DFT results

formula & functional & minimum adsorbate–surface C–Cu distance [Å] & minimum adsorbate–surface O–Cu distance [Å] & intramolecular C–C bond length of the adsorbed species [Å] & r_max(C–O), adsorbate-internal bonds [Å] \\
\hline
CC(O)O adsorbed on the Cu(111) surface & rev-vdW-DF2 & 1.89 & 1.97 & 1.49 & 1.31 \\